Computed values

Calculations on a sheet of 3R-WS2 [R3m] (3 layers) with rev-vdW-DF2 yield a hole mass (harmonic mean over directions) of 0.804 m_e. With r²SCAN+rVV10, we obtain for Cs2TiCl3Br3 [R3m] an elastic constant C13 of 8.20 GPa, an elastic constant C33 of 29.59 GPa and an elastic constant C44 of 7.36 GPa.